Calculated properties

- thermal ALD of TiSi2 on Si/Ti-terminated C54-TiSi2(131) (axes a < b < c) from Ti(CH3)2Cp2, then Si2Cl6, then H2, doses: 10 Pa for 2 s then 100 Pa for 10 s then 100 Pa for 10 s, with 5 s purges: a mean-field microkinetic model on r²SCAN+rVV10//rev-vdW-DF2 (worse than guessing on published processes) (remark: this model missed its lab check; the model has no sink for the precursor's carbon, so any that stays limits growth; no growth of TiSi2, with solid SiC favoured; that may be false, as this functional puts deposition too far uphill) net growth per cycle (GPC) of Si at 100 °C 0.00 atoms/nm², net growth per cycle (GPC) of Ti at 100 °C 0.00 atoms/nm², net growth per cycle (GPC) of Si at 200 °C 0.00 atoms/nm², net growth per cycle (GPC) of Ti at 200 °C 0.00 atoms/nm²